DFT results

Ni₃Si (trinickel silicide) (Pm-3m), bismuth substitutional on nickel (BiNi); DFT (r2SCAN); Bader charge of Bi: 0.27 e; magnetic moment of Bi: 0 μB; relaxation volume: 16.4 Å³; shortest Bi-Ni distance: 2.53 Å; shortest Bi-Si distance: 2.76 Å